{"compound": "ordered Mg0.6Zn0.4O(1 0 0) surface", "space_group": "No. 12", "system": "8.7 Å film", "method": "GGA-PBEsol", "mean distance to the nearest neighbour [Å]": 1.981, "distance between the film's outermost nuclei [Å]": 7.729, "shortest distance between two atoms [Å]": 1.866}
{"compound": "ZrHf2Se6", "space_group": "No. 162", "system": "sheet, 2 layers", "method": "PBE+D3(BJ)", "mean distance to the nearest neighbour [Å]": 2.674, "height between the outermost atoms [Å]": 9.273, "mean spacing of the layers [Å]": 6.090}
{"compound": "Cd2ZnSSe2", "space_group": "I-4m2", "system": "(100) surface, 10.5 Å film", "method": "r²SCAN", "electron affinity [eV]": 4.1}
{"compound": "ordered Hf0.125Ti0.875Si", "space_group": "No. 6", "method": "r²SCAN", "density of states within about 0.4 eV of the Fermi level [states/eV per atom]": 0.364}